At the DFT (r2SCAN) level, Cd substituting for In in In2GaAsSb2 [Imm2] (25% Cd) shows a lattice constant a of 4.262 Å, a lattice constant b of 13.38 Å, a lattice constant c of 6.387 Å, a mean distance from the doped site to its 4 nearest neighbours of 2.762 Å and a change in volume per atom of -1.294 %.

According to DFT (r2SCAN), a Sn atom occupying an As lattice site (next to 1 Al and 3 In) in ordered In₀.₅Al₀.₅As [R3m] (7.14% Sn) has a lattice constant a of 4.167 Å, a lattice constant c of 20.74 Å, a mean distance from the doped site to its 4 nearest neighbours of 2.688 Å and a change in volume per atom of 1.708 %.